Computed values

compound  space group  functional  average Bader volume of Mg [Å³]  average Bader volume of Nb [Å³]  average Bader volume of V [Å³]  average Bader volume of O [Å³]
MgNb4VO12 (magnesium niobium vanadium oxide)  P1, #1  r2SCAN+U  4.8  9.3  9.4  13.8